First-principles data

Compound; System; Method; Remark; Transition level above valence band of 4H-SiC (+2/+1) [eV]
P on Si's site with added H near the interface of nitrided SiO2 on the polar faces of 4H-SiC; 3.3 Å into 4H-SiC from interface 1, Si face (0001) of 4H-SiC against nitrided SiO2; TASK; "one site in one model; the passivant doesn't stay bonded at the defect; its depth differs with its charge; the same calculation in HSE06 missed its lab check"; 0.33